Crystal, System, Theory, Remark, Result
bare (0001) face of beta-Si3N4, "C atom (in C11H22HfN3; bonded to H, 2 C and Hf; one of 4 alike) of reacted HfCp(NMe2)3 (split into C11H22HfN3 (on N and Si) and H (on N)), at a coverage of 0.67/nm²", r²SCAN on r²SCAN+rVV10 geometries, "the surface is metastable, as it has a lower form; other products may be lower", "Q_Bader of C (ground state) -0.24 e; final-state partial charge on C from Bader analysis, including the charge of the core hole -1.31 e; adsorbate's uptake of Bader electrons in response to core ionisation (overstates the charge transfer) 0.19; peak-to-peak variation of the initial-state carbon 1s shift among like atoms 0.41 eV"
CH3CH2OH(ads) → CH3CHOH(ads) + H(ads) on Mo(110) at a PhEt precoverage of 1.7 nm⁻², "1.75 nm² cell, PhEt: ethylbenzene", rev-vdW-DF2, this method missed its lab check on clean surfaces' barriers; the search may have missed a lower arrangement of the layer; any barrier to entering the layer is left out, energy of the activated complex relative to the reactant in the gas phase -0.06 eV
non-crystalline Ga-Zn oxide of metal composition Ga:Zn = 1:5, "O atom (bonded to 1 Ga and 2 Zn; to 1 Ga and 3 Zn without the defect; 2.50 Å from the defect) at an O vacancy (charge +2; the missing O was bonded to 2 Ga and 1 Zn; nearest metals Ga at 1.9 Å, Zn at 2.2 Å, Zn at 3.3 Å, Zn at 3.5 Å and Zn at 3.5 Å)", r2SCAN, such values missed their lab check; a learned potential made the glass; includes a lasting rearrangement of the glass, C_Q(¹⁷O) 5.62 MHz; electric field gradient asymmetry parameter 0.64
aqueous [Rh(NH3)4(H2O)2]³⁺, "octahedral, singlet", ωB97M-V/SMD//B3LYP-D4 with no outer waters, -, HOMO eigenvalue -11.325 eV; LUMO level (possibly a diffuse orbital) 0.175 eV; ΔG_solv (implicit solvent) -1867.8 kJ mol⁻¹; dipole moment about the center of mass 0.65 D
an O vacancy in amorphous In-W oxide (In:W = 5:1), mean over 6 sites with 3 In around the O site, HSE06, "a learned potential made the glass; not checked against measurements; the RPA puts such levels lower in energy; single trapped electrons weren't searched, and may be lower in hybrids; leaves out sites that trap nothing; at some sites another trap is over 1 eV lower", (2+/0) charge transition level below the CBM 0.37 eV
SiCl4 adsorbed on Si-terminated C54-TiSi2(111) precovered with 3.3 (Cp) per nm², cell cross-section 1.82 nm^2, optB88-vdW//rev-vdW-DF2, the same calculation in rev-vdW-DF2 missed its lab check on clean surfaces; the clean surface's cell may differ in width, ΔE_ads relative to the clean surface (positive = weaker adsorption) -0.05 eV
In_i near the a-HfO2/a-In3GaZn2O8 interface, "2.3 Å into the amorphous In3GaZn2O8 from interface 1, bonded to 5 O at charge +3, bonded to 1 In + 4 O at charge +1", TASK, one site in one model; the glass itself may hold the carrier; includes a wider rearrangement of the stack; the same calculation in HSE06 missed its lab check, "Et − Ev (+3/+1), a-In3GaZn2O8 1.46 eV"
amorphous In-Ga-Zn oxide (In:Ga:Zn = 1:1:2), "O atom (of a hydroxyl; neighbours Ga at 2.07 Å (which has 5 O), In at 2.12 Å (4 O); H at 0.979 Å; 0.98 Å from the defect) at interstitial H (charge +1; as a hydroxyl; nearest metals Ga at 2.5 Å, In at 2.6 Å, In at 2.7 Å, Ga at 2.9 Å and Zn at 3.0 Å)", r²SCAN ΔSCF, "a learned potential made the glass; without the cell's charged background, about 0.2 eV higher per unit of positive charge", ΔBE(O 1s) relative to the O mean in the defect-free film 1.49 eV
single Nb adatom at a close-packed step of Rh(100), -, PBEsol, -, energy at the lower step edge relative to the terrace -0.442 eV
amorphous GeSe2, "reaction Ge-Se + HF → Ge-F + H-Se of one molecule with one Ge-Se bond, at one 2.44 Å bond picked for a low transition state, with the attacked Ge bonded to 2 Se, and the leaving Se to 2 Ge at an angle of 94° to the bond", transition-state theory on r²SCAN+rVV10, not checked against measurements; a learned potential made the glass; the attacked bond doesn't fully break; no tunnelling or back reaction, "log10 prefactor (s⁻¹, incl. ZPE term, 900 °C) 12.5"
fluorinated wurtzite-phase ZnO(10-10) carrying 11.9 F/nm², "surface Zn atom (bonded to 2 F and 2 O, and to Cl of the adsorbate; 1.2 Å below the adsorbate-free surface's top heavy atom) beside reacted AlCl3 (split into AlCl2 (on F and O) and Cl (on Zn)), at a coverage of 0.75/nm²", PBEsol ΔSCF on r²SCAN+rVV10 geometries, "its lab check passed, but had no case like this; the surface is metastable, as it has a lower form; other products may be lower", ΔBE(Zn 2p3/2) vs. the substrate peak 0.40 eV
bare (111) slab of bixbyite-phase In2O3, "surface In atom (bonded to 4 O, and to Cl of the adsorbate; 0.8 Å below the adsorbate-free surface's top heavy atom) beside reacted TiCl4 (split into Cl3Ti (on In and O) and Cl (on In)), at a coverage of 0.56/nm²", PBEsol ΔSCF on r²SCAN+rVV10 geometries, "its lab check passed, but had no case like this; its calibration, in a metal, may not carry over; other products may be lower", "In 3d5/2 core ionization energy (relative to the vacuum level of the surface with no adsorbate, calibrated using one experimental peak) 449.55 eV"